* beta-Ga2O3, (100) slab, 12.1 Å film: r2SCAN meta-GGA (remark: doubtful: it includes the strain energy of another functional's geometry) surface energy γ 0.7 J/m2
* clinocervantite (SbO2), (001) slab, 6.5 Å film: PW91 (remark: doubtful: it includes the strain energy of another functional's geometry) surface energy γ 1.3 J/m2
* Y3Au2 [P4/mbm], (100) slab, 8.0 Å film: r2SCAN meta-GGA (remark: doubtful: it includes the strain energy of another functional's geometry) surface energy γ 1.3 J/m2
* CoPd2Ni [Pmmm], (110) slab, 4.3 Å film: PET-OMat-S (machine-learned potential) surface energy γ 1.5 J/m2
* HfVO4 [Cmmm], (100) slab, 6.5 Å film: MACE-MPA-0 (machine-learned potential) surface energy γ 0.3 J/m2
* TiNbRu2 [P4/mmm], (110) slab, 8.6 Å film: DFT (PBE) (remark: doubtful: it includes the strain energy of another functional's geometry) surface energy γ 2.2 J/m2
* B3 ZnO, (110) slab, 4.9 Å film: SevenNet-0 (machine-learned potential) surface energy γ 0.9 J/m2
* CsRbGeF6 [F-43m], (110) slab, 9.5 Å film: DFT (PBE) surface energy γ 0.1 J/m2
* Ag [Fm-3m], (111) surface, 4.8 Å film: r²SCAN+rVV10 (remark: doubtful: it includes the strain energy of another functional's geometry) surface energy γ 1.1 J/m2 [expt.: Ag (Fm-3m): mean surface energy = 1.14 J/m²]
* C54 TiSi2 [Fddd], (100) surface, 9.5 Å film: vdW-DF-C09 (remark: doubtful: it includes the strain energy of another functional's geometry) surface energy γ 2.6 J/m2
* half-Heusler ZrNiSn [F-43m], (110) surface, 8.6 Å film: DFT (PBEsol) surface energy γ 2.1 J/m2
* vacancy-ordered double perovskite Cs2SnCl6 [Fm-3m], (111) slab, 17.9 Å film: DFT-LDA (remark: doubtful: it includes the strain energy of another functional's geometry) surface energy γ 0.1 J/m2
* BaS2 [Cmmm], (100) surface, 8.6 Å film: PET-MAD-S 1.6 (machine-learned potential) surface energy γ 0.8 J/m2
* ordered AlP0.5As0.5 [P3m1], (11-20) slab, 11.9 Å film: PET-OMat-S (machine-learned potential) surface energy γ 0.7 J/m2
* Ti4CN3 [P4/mmm], (110) slab, 10.6 Å film: r2SCAN meta-GGA (remark: doubtful: it includes the strain energy of another functional's geometry) surface energy γ 1.5 J/m2
* zincblende HgTe, (110) slab, 9.2 Å film: r2SCAN meta-GGA surface energy γ 0.1 J/m2